* Tm3Pt2Ga9 in Immm: r2SCAN (remark: 4f moments left out) magnetic moment 0.00 μB per atom
* Mn3Fe2Ge2Si in Cm, #8: r2SCAN magnetic moment 0.00 μB per atom
* Nb2CoAl3 in P63/mmc: r2SCAN (remark: the magnetic order is undecided) magnetic moment 0.00 μB per atom
* Mg2MnN2 in P-3m1, #164: r2SCAN+rVV10 (remark: the magnetic order is undecided) magnetic moment 0.00 μB per atom
* Hf2B3Sb in P-3m1, #164: r2SCAN+rVV10 magnetic moment 0.00 μB per atom
* BaSc4SnSbTe4 in P2/m, #10: r2SCAN magnetic moment 0.00 μB per atom
* LiZn7Ti8N16 in P1, #1: r2SCAN (remark: the magnetic order is undecided) magnetic moment 0.02 μB per atom
* La3Y3O8(NO3)2 in P-1, #2: r2SCAN magnetic moment 0.00 μB per atom
* ScH2I in P-3m1, #164: r2SCAN magnetic moment 0.00 μB per atom
* ScTa28Sb4Se4 in P-42m, #111: r2SCAN magnetic moment 0.00 μB per atom
* LiCa3ErO5 in I-4, #82: r2SCAN (remark: 4f moments left out) magnetic moment 0.00 μB per atom
* KPb5ScO12 in C2/m, #12: r2SCAN magnetic moment 0.00 μB per atom